formula & space group & system & functional & result \\
\hline
La$_{2}$SiAs & #63 & - & r2SCAN+rVV10 & calculated bandgap energy 0.00 eV \\
AlHfTaO$_{6}$ & #14 & - & r2SCAN & net spin moment 0.00 μB per atom \\
TlNbS$_{3}$ & #14 & - & HSE06 & calculated E$_{g}$^dir 0.96 eV \\
Ba$_{2}$WO$_{5}$ & #62 & temperature: 300 & HSE06 & HSE06 BTE lattice thermal conductivity κ$_{L}$ in the best-conducting direction at 300 K 2.11 W/m-K; Tr(κ$_{L}$)/3 of the isotope-pure crystal at 300 K from the phonon Boltzmann equation with HSE06 1.34 W/m-K; proportion of heat-carrying phonon scattering due to 4-phonon interactions at 300 K (Peierls-Boltzmann equation, HSE06 hybrid functional) 10.7 %; thermal-conductivity-weighted median phonon mean free path at 300 K from HSE06 BTE calculations 2.8 nm; a-axis lattice thermal conductivity at 300 K (BTE, HSE06) 0.99 W/m-K; bb component of the lattice thermal conductivity tensor at 300 K (BTE with HSE06 force constants) 2.11 W/m-K \\